First-principles data

We ran rev-vdW-DF2 on loss of one F atom from adsorbed CF₃C(O)CC(CF₃)O to the surface, forming CF₂C(O)CC(CF₃)O* and F*, on Al-terminated CuAl₂(001) (θ phase) and found that its C-F bond length in the transition state (breaking bond) is 1.48 Å, its imaginary frequency of the transition state (magnitude, rigid slab) is 34 cm-1, its net QTAIM charge on the adsorbate in the transition state is -3.37 e and its zero-point vibrational energy correction to the forward reaction barrier is -0.02 eV.